{"formula": "Sc3Rh2In3", "sg": "P-62m", "case": "Al(In) center, on 1 of 9 sublattice sites", "xc": "HSE", "density of states within about 0.4 eV of the Fermi level [states/eV per atom]": 0.494}
{"formula": "PtPdSi", "sg": "Pm", "xc": "OFR2", "density of states within about 0.4 eV of the Fermi level [states/eV per atom]": 0.223}
{"formula": "Ba2LaPd4Sn3", "sg": "P-4m2", "case": "Sn(i) (q = 0) center, 30-site supercell", "xc": "GGA-PBEsol", "density of states within about 0.4 eV of the Fermi level [states/eV per atom]": 0.573}
{"formula": "Ba2Au3Ga4Ge", "sg": "C222", "case": "Si substituting for Ga (site 2 of 3), 1 in 12", "xc": "r²SCAN", "density of states within about 0.4 eV of the Fermi level [states/eV per atom]": 0.444}
{"formula": "TiCu2Al", "sg": "P4mm", "case": "V(Ti) (q = 0) center (site 2 of 3), 48-site supercell", "xc": "r²SCAN", "density of states within about 0.4 eV of the Fermi level [states/eV per atom]": 0.560}
{"formula": "YRuZn4", "sg": "F-43m", "xc": "HSE", "density of states within about 0.4 eV of the Fermi level [states/eV per atom]": 0.378}
{"formula": "HfZrTi6Ge4", "sg": "Amm2", "xc": "rev-vdW-DF2", "density of states within about 0.4 eV of the Fermi level [states/eV per atom]": 0.971}
{"formula": "BaInP", "sg": "P4/nmm", "xc": "AM05", "density of states within about 0.4 eV of the Fermi level [states/eV per atom]": 0.291}
{"formula": "Sr3Nb4O12", "sg": "Im-3", "case": "neutral Sr-on-Nb antisite, 38-atom cell", "xc": "r2SCAN+SOC", "density of states within about 0.4 eV of the Fermi level [states/eV per atom]": 0.083}
{"formula": "CaMg4Sn3", "sg": "P4/mmm", "xc": "r²SCAN", "density of states within about 0.4 eV of the Fermi level [states/eV per atom]": 0.188}
{"formula": "Ir2RhGa6", "sg": "P-3m1", "case": "Si substituting for Ga (next to 4 Ir), 1 in 24", "xc": "MS-PBEl", "density of states within about 0.4 eV of the Fermi level [states/eV per atom]": 0.419}
{"formula": "BaSrRhGe", "sg": "R3m", "xc": "GGA-PBEsol", "density of states within about 0.4 eV of the Fermi level [states/eV per atom]": 0.918}
{"formula": "Pd3Au4", "sg": "Immm", "xc": "GGA-PBEsol", "density of states within about 0.4 eV of the Fermi level [states/eV per atom]": 0.709}
{"formula": "BaNi4Au8", "sg": "I4/mmm", "case": "O(i) (q = 0) center, 26-site supercell", "xc": "r²SCAN", "density of states within about 0.4 eV of the Fermi level [states/eV per atom]": 0.799}
{"formula": "TiCoAs", "sg": "Pnma", "xc": "MS-B86bl", "density of states within about 0.4 eV of the Fermi level [states/eV per atom]": 0.500}
{"formula": "Cr3Ta2NbC6", "sg": "P3m1", "case": "Cl(C) center (site 5 of 6), on 1 of 24 sublattice sites", "xc": "r²SCAN", "density of states within about 0.4 eV of the Fermi level [states/eV per atom]": 0.352, "spin polarisation near the Fermi level [%]": 27.07, "net spin moment of the cell [μB]": 25.38, "largest spin moment on one atom [μB]": 2.377}
{"formula": "Sr2Ag3AlSn4", "sg": "P-4m2", "case": "Ag(Sn) (q = 0) center (site 1 of 3), 30-site supercell", "xc": "r²SCAN", "density of states within about 0.4 eV of the Fermi level [states/eV per atom]": 0.284}
{"formula": "ordered Ta0.2Nb1.8C", "sg": "P3m1", "case": "B(C) center (site 2 of 5), 6.67% B doping", "xc": "r²SCAN", "density of states within about 0.4 eV of the Fermi level [states/eV per atom]": 0.432}
{"formula": "TiRuCoGe", "sg": "F-43m", "case": "Ge(Co) (q = 0) center, 32-site supercell", "xc": "BEEF-vdW", "density of states within about 0.4 eV of the Fermi level [states/eV per atom]": 0.543, "largest spin moment on one atom [μB]": 0.997}
{"formula": "Pd7BiAs2", "sg": "Fmmm", "case": "Pd(As) (q = 0) center, 30-site supercell", "xc": "GGA-PBEsol", "density of states within about 0.4 eV of the Fermi level [states/eV per atom]": 0.508}
{"formula": "CrCo4Ga3", "sg": "P4/mmm", "xc": "GGA-PBEsol", "density of states within about 0.4 eV of the Fermi level [states/eV per atom]": 0.719, "shear modulus (Hill average) [GPa]": 75.75, "Young's modulus (Hill average) [GPa]": 202.8, "elastic constant C11 [GPa]": 269.5, "elastic constant C12 [GPa]": 164.7, "elastic constant C13 [GPa]": 194.2}
{"formula": "Y5Ir2Ga", "sg": "Fmmm", "case": "Zn(Ga) center, on 1 of 4 sublattice sites", "xc": "BEEF-vdW", "density of states within about 0.4 eV of the Fermi level [states/eV per atom]": 0.943}
{"formula": "Zr2CuP", "sg": "Amm2", "xc": "mTASK", "density of states within about 0.4 eV of the Fermi level [states/eV per atom]": 0.507}
{"formula": "Ti5In6", "sg": "Immm", "xc": "GGA-PBEsol", "density of states within about 0.4 eV of the Fermi level [states/eV per atom]": 0.866}